First-principles data

Calculations on tetragonal Pb4BeS4Te [I4/m, no. 87] with mBEEF (remark: doubtful: it includes the strain energy of another functional's geometry) yield a formation enthalpy of -0.38 eV atom⁻¹. With PET-OMat-S (machine-learned potential), we obtain for orthorhombic Ti4V2Ge5 [Ibam, no. 72] a volume per atom of 15.3 Å3/atom. Calculations on rhombohedral Sc4RhCu2Ga [R-3m, no. 166] with PBEsol yield a formation enthalpy of -0.56 eV atom⁻¹. With SevenNet-0 (machine-learned potential), we obtain for monoclinic Si2Ge3C [Cm, no. 8] (remark: doubtful: it relaxed to a cell whose proportions differ from the given one's by over 8%) a compression modulus of 88 GPa. Calculations on rhombohedral Nb2Co3Cu [R-3m, no. 166] (biaxially strained by +2% in the (10-10) plane) with MVS yield an electronic density of states near the Fermi level (within about 0.2 eV) of 1.419 states/eV per atom. With r2SCAN, we obtain for rhombohedral C2GeSi [R3m, no. 160] a volume per atom of 12.3 Å3/atom. Calculations on monoclinic PbBeSSe [Cm, no. 8] with r2SCAN yield an average electron effective mass of 0.64 m_0. Calculations on tetragonal In5P4Sb [I-4m2, no. 119] (under uniaxial strain of +0.75% in the [001] direction) with r2SCAN yield a calculated minimum direct band gap of 0.390 eV.